Calculated properties

compound, theory, remark, result
"amorphous SiCN:H (27 at.% Si, 48 at.% C, 10 at.% N and 15 at.% H, 2.221 g/cm3)", r²SCAN+rVV10, a learned potential made the glass; this method failed its lab check; its conductivities tend to be low, Allen-Feldman thermal conductivity (100 K) 0.392 W/(m K); Allen-Feldman thermal conductivity (150 K) 0.607 W/(m K); Allen-Feldman thermal conductivity (200 K) 0.763 W/(m K); Allen-Feldman thermal conductivity (250 K) 0.872 W/(m K); Allen-Feldman thermal conductivity (400 K) 1.05 W/(m K); Allen-Feldman thermal conductivity (500 K) 1.10 W/(m K)
amorphous Hf25.2La7.3Ti2.1O65.5, r²SCAN+rVV10, a learned potential made the glass; this method failed its lab check; its conductivities tend to be low, Allen-Feldman thermal conductivity (600 K) 0.919 W/(m K)